Calculated properties

unsupported (101) nanosheet comprising 6 cationic layers of t-ZrO2 (P42/nmc), indexed on a 3.6 × 3.6 × 5.2 Å cell, bare, doped with 1 Al for Zr and 1 interstitial H per 45 Å² cell, dopants in the second cation layer; PBEsol on r²SCAN+rVV10 geometries (remark: the same calculation in r2SCAN+rVV10 missed its lab check; the doped film is only metastable with the dopants in the middle); segregation energy relative to the film center (negative = favorable) -0.492 eV per Al
unsupported (101) nanosheet comprising 6 cationic layers of t-HfO2 (P42/nmc), indexed on a 3.6 × 3.6 × 5.2 Å cell, 1×2 cell, bare, doped with 2 Al for Hf and 1 O vacancy per 89 Å² cell, dopants in the outermost cation layer; r²SCAN on r²SCAN+rVV10 geometries (remark: the same calculation in r2SCAN+rVV10 missed its lab check; the doped film is only metastable with the dopants in the middle); segregation energy relative to the film center (negative = favorable) -0.617 eV per Al